Compound & Symmetry & Case & Theory & Result \\
\hline
GaY2As & Cmcm, No. 63 & (101) facet & DFT-r2SCAN & work function 3.6 eV \\
Mg2Ca2As2O & C2/m, No. 12 & - & DFT-r2SCAN & density-of-states mass of the electrons 0.68 mₑ; density-of-states mass of the holes 0.83 mₑ; electrons' least distance to the next band, among the states near their edge 0.55 eV; electron mass in the lightest direction 0.21 mₑ; electron mass in the heaviest direction 2.61 mₑ; distance from the electrons' edge to the other spin's 0.00 eV \\
dolomite-type BaTiB2O6 & - & - & DFT-HSE06 & lattice thermal conductivity in HSE06 at 300 K in the best direction 4.20 W/(m K) \\
Dy2Tb3Te6 & C2/m, No. 12 & - & r²SCAN+rVV10, harmonic & root-mean-square displacement of Te along one axis at 298 K by r2SCAN with dispersion forces 0.0963 Å \\